crystal	space group	method	result
Al2AsP	P-4m2	GGA-PBEsol	ρ_calc 3.071 g/cm^3; average nearest-neighbor distance 2.399 Å; average distance between As and its 4 nearest neighbours 2.440 Å; average distance between P and its 4 nearest neighbours 2.385 Å
Mg4I3Br5	Cm, #8	PBE+D3(BJ)	ρ_calc 4.142 g/cm^3; average nearest-neighbor distance 2.734 Å; lattice parameter a 13.56 Å; unit-cell edge length b 7.884 Å; c-axis length 6.585 Å; interaxial angle β in the conventional cell 92.37 degrees